When a missing oxygen atom near the interface of o-Hf0.5Zr0.5O2(100) on a-SiO2 (1.8 Å into the orthorhombic Hf0.5Zr0.5O2 from interface 1) is calculated with HSE (remark: one site in one model; this method missed its lab check), the transition level above valence band of orthorhombic Hf0.5Zr0.5O2 (0/-2) is 5.14 eV.
When a missing oxygen atom near the interface of o-Hf0.5Zr0.5O2(100) on a-Al2O3 (5.1 Å into the amorphous Al2O3 from interface 1, at a site bonded to 3 Al) is calculated with HISS (remark: one site in one model; a nearby site is lower; a lower state of another sort isn't counted; a lower structure may be missing; the same calculation in HSE06 missed its lab check), the transition level above valence band of orthorhombic Hf0.5Zr0.5O2 (+2/0) is 5.23 eV.